Simulation summary

CuHg8Cd3Te12 in P1 by r²SCAN+rVV10 => shear modulus 13 GPa, Young's modulus 35 GPa
InGa3Sb4 in P-43m by hybrid DFT (HSE06) => theoretical least direct gap 0.52 eV, theoretical band gap with spin-orbit coupling 0.27 eV; vs experiment: Ga0.75In0.25Sb (alloy, F-43m): band gap 0.5 eV (polycrystal, 300 K, electrical and optical)
Sr3Al2As4 in C2/c by DFT (r2SCAN) => density 4.22 g/cm³, energy above competing phases -39 meV/atom, cohesive energy 3.84 eV/atom; vs experiment: density 4.259 g/cm³ (monoclinic, 200 K, from X-ray cell)
SrTa2O6 in Pnma by hybrid DFT (HSE06) => theoretical least direct gap 4.86 eV; vs experiment: band gap 4.4 eV (orthorhombic)
1T-zirconium(IV) sulfide in P-3m1 by optB86b-vdW => volume 22.5 Å³/atom
weberite-type Ba2U2O7(001) slab by DFT (r2SCAN) (remark: with the H2O and NH3 split) => adsorption energy of H2O on a metal or metalloid ion less that of NH3 -0.75 eV
AgAlSeS in Cc by hybrid DFT (HSE06) => volume 23.0 Å³/atom
Gd2PdAl3 in P21/m, (013) surface by DFT (r2SCAN) => surface energy 1.32 J/m2
HoTe3 (holmium tritelluride) in Cmcm by r²SCAN+rVV10 => resistivity times mean free path 20.5 10⁻¹⁶ Ω m², resistivity times mean free path, along the best axis 13.3 10⁻¹⁶ Ω m², spin polarisation of the current, negative for the minority spin 0.00 %
NbMoB in Cmcm by DFT (r2SCAN) => bulk modulus 256 GPa
La4N3 in R-3m by r²SCAN+D4 => volume 21.8 Å³/atom
Cd5SeS4 in Cmc21 by DFT (r2SCAN) => density 4.90 g/cm³, energy above competing phases 2 meV/atom, cohesive energy 2.77 eV/atom
Ba3W2O9 in R-3c by DD-r²SCANH with spin-orbit coupling => excess of the least direct gap over the band gap by DD-r2SCANH 0.04 eV
ZrCu2Cd(211) slab in Fm-3m by DFT (r2SCAN) => surface energy 1.75 J/m2
NaMgP in P4/nmm by NEVPT2 => energy of Co²⁺'s ⁴T1(F) band 0.645 eV, energy of Co²⁺'s ⁴T1(P) band 2.18 eV
HfTaC2 in R-3m, element: C, hole: whole by r²SCAN, with a whole hole => first inflection of the C K edge with a whole hole 282.6 eV, first peak of the C K edge with a whole hole 284.9 eV, cross-section at the first peak of the C K edge with a whole hole 1.615 Mb, tallest peak of the C K edge with a whole hole 292.4 eV